OFR2 run on orthorhombic NbTiSi2 (Immm) (remark: doubtful: it includes the strain energy of another functional's geometry) finished: energy of formation = -0.44 eV per atom
GGA-PBEsol run on Ta2NbGeSi5 (C2) finished: energy of formation = -0.56 eV per atom
SCAN+rVV10 run on tetragonal ZnInMg5 (P4/mmm) finished: energy of formation = -0.08 eV per atom
PET-OMat-S (machine-learned potential) run on Na2LiAgBe4Sb4 (C2/m) finished: energy of formation = -0.06 eV per atom
HSE run on HfZr3Zn2 (P4mm) finished: energy of formation = -0.19 eV per atom
r²SCAN+D4 run on orthorhombic Bi2CsF7 (Cmmm) (remark: doubtful: it includes the strain energy of another functional's geometry) finished: energy of formation = -2.75 eV per atom
r²SCAN run on tetragonal Al2ZnMo (I-4m2) finished: energy of formation = -0.30 eV per atom
r²SCAN run on tetragonal Cu2RhMo (P4/mmm) finished: energy of formation = 0.26 eV per atom
vdW-DF3-opt1 run on Mg2CdAu3Zn2 (Immm) finished: energy of formation = -0.34 eV per atom
RPA@r²SCAN run on orthorhombic CuNCO (Cmcm) finished: energy of formation = 0.42 eV per atom
WC run on Na2BaP2 (I4/mmm) finished: energy of formation = -0.63 eV per atom
MACE-MPA-0 (machine-learned potential) run on Sn4PbGeSi2 (Cm) finished: energy of formation = 0.14 eV per atom